Simulation summary

At the transition-state theory on rev-vdW-DF2//r2SCAN+rVV10 level, the reaction CoCp2 → C10H9Co* + H* (by C-H scission; CoCp2 = bis(cyclopentadienyl)cobalt) at a full inhibitor layer of aniline (bound by aniline → C6H6N* + ½ H2; 5.4 per nm²) on bare Cu(111) (1.48 nm² cell, gas at 10 Pa) (remark: not checked against measurements; a structure isn't fully relaxed; a surface atom is drawn up, over an unknown barrier; from a constrained structure, not a true saddle; with estimated vibrations) shows a log10 of the rate constant from the adsorbed state in s⁻¹ at 250 °C of -14.7.
At the PBEsol ΔSCF on r2SCAN+rVV10 geometries level, a Cl atom (bonded to Zr; accepting an H bond from O; Cl-Zr 2.59 Å; one of 3 alike) of intact adsorbed ZrCl4 on amorphous InGaZnO4 with 6.9 OH groups/nm² (areal coverage of 0.86 per square nanometer) (remark: not checked against measurements; one small patch, and a learned potential made the glass; the surface is metastable, as it has a lower form; a bond of the surface opens) shows a ΔBE(Cl 2p3/2) vs. Cl bonded to Zr in ZrCl4(g) of -3.36 eV.
At the r2SCAN with HSE06 band edges + a hydrogenic model with r2SCAN's band mass level, the Re_Ge defect in zinc-blende GeSi in F-43m, #216 (dopant-favourable growth limit, (Δμ_Re, Δμ_Ge) = (-1.16, 0) eV with respect to the elements) (remark: not checked against measurements) shows a formation energy at the VBM for charge state 0 of 3.92 eV.
According to LAK on r2SCAN geometries, an In atom (bonded to 5 O and 1 H; to 6 O without the defect; 2.06 Å from the defect) at an O vacancy holding two H (charge 0; as two H on metals; the missing O was bonded to 2 In and 1 Zn; nearest metals In at 2.1 Å, In at 2.1 Å, Zn at 2.2 Å, In at 3.2 Å and Zn at 3.2 Å) in amorphous mixed oxide of indium, gallium and zinc in the atomic proportions 5:1:3 (remark: such values missed their lab check, which had only other elements; a learned potential made the glass) has a QCC C_Q for In-115 of -159 MHz.
According to r2SCAN+rVV10, the band of the C-H stretch of CH3 bonded to N (2 modes per cell) at the reacting site before the step O-H* + O-SiMe2(NMe2)* → (O)2SiMe2* + HNMe2 (earlier: SiMe2(NMe2)2 binds at O-H and loses NMe2 as HNMe2) on amorphous SiO2 with 4.1 OH/nm² (cell covering 1.5 square nanometres) (remark: not checked against measurements; one small patch, and a learned potential made the glass) has an IR intensity per cell from the dynamic dipole normal to the surface of 13 km/mol.
According to RPBE-D3//r2SCAN+rVV10, HCOOH adsorbed on AlN(0001) with NH2 on 3/4 of the top Al atoms and NH3 on the remaining 1/4 (coverage 1.00 per nm², reacted: split into CHO2 (unbound) and H (on N), 1 O-H bond opened) (remark: not checked against measurements; the slab has an unscreened polarization field; other products may be lower) has a reactive adsorption energy relative to the gas-phase molecule (negative = exothermic) of -0.88 eV.
According to scalar-relativistic r2SCAN, a two-atom system of uncharged Al and Ca in free space (lowest state identified, spin-unrestricted SCF) has a ⟨S²⟩ value at R = 0.15 Å of 3.75, a ⟨S²⟩ value at R = 0.2 Å of 0.75, a ⟨S²⟩ value at R = 0.25 Å of 0.75, a ⟨S²⟩ value at R = 0.3 Å of 0.75, a ⟨S²⟩ value at R = 0.35 Å of 0.75 and a ⟨S²⟩ value at R = 0.4 Å of 0.75.
According to ωB97M-V//ωB97X-D3(BJ), the reaction CF3CF2CH3(g) → CH3CF2(g) + CF3(g) (parent molecule: 1,1,1,2,2-pentafluoropropane) (remark: not checked against measurements) has a BDE(0 K) of 4.16 eV.
According to RPBE//rev-vdW-DF2, the elementary step SiICH2CHCH2* + * → CH2CHCH2* + SiI* on Si-terminated NiSi2(111) (remark: not checked against measurements) has a ΔE_r (each adsorbed species calculated separately) of 0.30 eV.
According to r2SCAN+rVV10, the reaction OH(surface) + 1/2 F2(g) → F(surface) + 1/2 O2(g) + 1/2 H2(g) on hydroxylated rutile SnO2(110), with 4.7 terminal OH and 4.7 bridging OH per nm², after replacing 2.3 OH per nm² by F (1.29 nm² cell) (remark: not checked against measurements; sensitive to the slab's thickness) has a cumulative average reaction energy up to this coverage, starting from zero of -0.56 eV.
According to scalar-relativistic MP2, a two-atom system of uncharged K and Cu in free space (head-on impact, CM-frame energies, lowest electronic state obtained) (remark: not checked against measurements) has a r_min(E = 1 eV) of 1.871 Å, a r_min(E = 3 eV) of 1.687 Å, a r_min(E = 10 eV) of 1.431 Å, a r_min(E = 30 eV) of 1.194 Å, a r_min(E = 100 eV) of 0.926 Å and a r_min(E = 300 eV) of 0.704 Å.
At the r2SCAN+rVV10//rev-vdW-DF2 level, the reaction Ir(Me-amd)(CO)2* → Ir(CH3NC(CH3)NCH2)(CO)2* + H* on Al/Ir-terminated IrAl(110) (Me-amd: N,N'-dimethylacetamidinate) (remark: the same calculation in rev-vdW-DF2 missed its lab check) shows an activation energy from the adsorbed reactant of 0.59 eV and a transition-state level on the energy profile, with the gas-phase reactant as zero of -2.90 eV.